In2BBi3 (Cm, no. 8) was studied in PET-OMAD-S (machine-learned potential), where its lowest optical-branch frequency at the BZ center (negative for an imaginary mode) equals 27.89 cm^-1.
GeP2 (germanium diphosphide) (Pa-3, no. 205) was studied in vdW-DF3-opt2, where its lowest optical-branch frequency at the BZ center (negative for an imaginary mode) equals 86.68 cm^-1.
Au3Ag4 (Immm, no. 71) (+2.4% uniaxial strain along [010]) was studied in MACE-MPA-0 (machine-learned potential), where its lowest optical-branch frequency at the BZ center (negative for an imaginary mode) equals 29.67 cm^-1.
Within SevenNet-0 (machine-learned potential), CaMgSi2N4 (I-4, no. 82) is found to have a lowest optical-branch frequency at the BZ center (negative for an imaginary mode) of 172.9 cm^-1.